At the PET-OMat-S (machine-learned potential) level, ordered Mg0.2Zn0.8S0.4Se0.6 (space group R3m) (remark: without LO-TO splitting) shows a top zone-centre optical mode of 340 cm⁻¹. According to MACE-MPA-0 (machine-learned potential), Ti4InP3 (space group P6_3/mmc) (remark: without LO-TO splitting) has a top zone-centre optical mode of 358 cm⁻¹.